We ran ωB97M-V/SMD//B3LYP-D4 on the rupture of the Si–Si bond in SiH2F-SiH3 (a cluster representing silicon) on acid hydrolysis with H3O⁺ in aqueous medium (associative pathway, 3 additional explicit waters, etchant concentration 1 mol/L) (remark: this method missed its lab check; no saddle was found, so a constrained structure stands in for it; probably too high, as the hydronium must stay beside the bond) and found that its electronic energy of the first transition state (Si-O bond formation) relative to the separated reactants is -3.7 kJ mol⁻¹. We ran ωB97M-V/SMD//B3LYP-D4 on the reaction of H2O2 with Y(OH)2(H2O)–OY(OH)2(H2O) (model compound for Y2O3) in water that cleaves the Y–O linkage but not the reagent's O–O bond (3 additional explicit water molecules, 1 M etchant, pathway in which the metal first binds the incoming group) (remark: this method missed its lab check; includes the metal's uptake of water; the metal may hold too few waters; forms with a further bridge, which can be much lower, were left out) and found that its electronic energy of the first transition state (Y-O bond formation) relative to the separated reactants is -137.9 kJ mol⁻¹, its ΔE_elec (separated reactants → INT, bond intact, new metal-bound group other than H2O) is -172.9 kJ mol⁻¹, its Eel(TS2, Y–O cleavage) − Eel(separated reactants) is -134.0 kJ mol⁻¹ and its electronic energy of the post-reaction complex with respect to the separated reactants is -142.4 kJ mol⁻¹.